RPBE//rev-vdW-DF2 gives the reaction 1/2 [RhCl(CO)2]2(g) + 1/2 H2(g) → Rh(s) + 2 CO(g) + HCl(g) (remark: this method missed its lab check, putting depositions too far uphill) a reaction Gibbs energy at 200 °C with all gaseous species at partial pressures of 1 bar of 0.24 eV, a reaction Gibbs energy at 300 °C with all gaseous species at partial pressures of 1 bar of -0.04 eV and a reaction Gibbs energy at 400 °C with all gaseous species at partial pressures of 1 bar of -0.32 eV.
optB88-vdW//rev-vdW-DF2 gives the overall deposition reaction RuH$_{2}$(PF$_{3}$)$_{4}$(g) + 4 O$_{3}$(g) → Ru(s) + 4 POF$_{3}$(g) + H$_{2}$(g) + 4 O$_{2}$(g) (remark: this method missed its lab check, putting depositions too far uphill) a reaction Gibbs energy at 200 °C with all gaseous species at partial pressures of 1 bar of -16.95 eV, a reaction Gibbs energy at 300 °C with all gaseous species at partial pressures of 1 bar of -17.47 eV and a reaction Gibbs energy at 400 °C with all gaseous species at partial pressures of 1 bar of -17.98 eV.
optB88-vdW//rev-vdW-DF2 predicts that the reaction 13/2 [Al(N(CH3)2)3]2(g) + 12 Ti(CH3)Cl3(g) → Ti3Al(s) + 12 Al(N(CH3)2)2(CH3)(g) + 9 TiCl4(g) + 15/2 HN(CH3)2(g) + 15/2 CH3NCH2(g) (remark: this method missed its lab check, putting depositions too far uphill) has a reaction Gibbs energy at 400 °C with all gaseous species at partial pressures of 1 bar of 2.75 eV.
RPBE//rev-vdW-DF2 predicts that the reaction Ni(PF$_{3}$)$_{4}$(g) + 1/2 [AlI$_{3}$]2(g) + 3/2 H$_{2}$(g) → NiAl(s) + 4 PF$_{3}$(g) + 3 HI(g) (remark: this method missed its lab check, putting depositions too far uphill) has a reaction Gibbs energy at 200 °C with all gaseous species at partial pressures of 1 bar of -0.21 eV.